Computed values

Task: estimate the DFT-r2SCAN result for Sc₂CoB₆ (Pbam, #55).
Answer: occupation n_3d per Sc atom 1.8, mean energy of the filled scandium 3d states measured from the Fermi level -3.45 eV, occupation n_3d per Co atom 7.7, mean energy of the filled cobalt 3d states measured from the Fermi level -2.67 eV, occupation n_2p per B atom 2.6 and mean energy of the filled boron 2p states measured from the Fermi level -4.64 eV